formula, space group, system, method, remark, top zone-centre optical mode [1/cm]
ordered In₁.₅Ga₀.₅S₁.₅Se₁.₅, R3, (0001)-plane biaxial strain: -2%, PBEsol, without LO-TO splitting, 296